Computed values

H/IrAl(110) (Al/Ir termination, I precoverage 4.9 nm⁻²), supercell area of 1.02 nm² by RPBE//rev-vdW-DF2 (remark: the same calculation in rev-vdW-DF2 missed its lab check on clean surfaces) => ΔE$_{form}$, H$_2$(g) reference -0.17 eV, ΔE$_{ads}$ relative to the clean surface (positive = weaker adsorption) 0.34 eV